First-principles data

hybrid DFT (HSE06) predicts that the (100) Sc4SiTe3 surface (I4/mmm, tetragonal) (t_film = 14.2 Å) has a theoretical band gap of 0.00 eV.
DFT (LDA) gives LiAlO2 (R3m, rhombohedral) a theoretical band gap of 2.12 eV.
hybrid DFT (HSE06) predicts that the (100) LaNiGeN surface (P4/nmm, tetragonal) (t_film = 3.8 Å) has a theoretical band gap of 0.00 eV.
GW (G₀W₀@HSE06) predicts that Pd2SnPbF12 (R-3m, rhombohedral) has a theoretical band gap of 4.74 eV.